Calculated properties

Formula  System  Theory  Remark  Binding energy Eb of the molybdenum 3d5/2 level with respect to the Fermi energy after calibration to one experimental line [eV]  ΔBE(Mo 3d5/2) vs. the substrate peak [eV]
bare Mo(110)  surface Mo atom (bonded to H and 10 Mo, and to C of the adsorbate; level with the adsorbate-free surface's top heavy atom) beside reacted AlEt3 (split into C4H10Al (on Mo) and C2H5 (on Mo)), coverage 0.89 per nm²  RPBE ΔSCF on r2SCAN+rVV10 geometries  its lab check passed, but had no case like this; other products may be lower  227.74  -0.15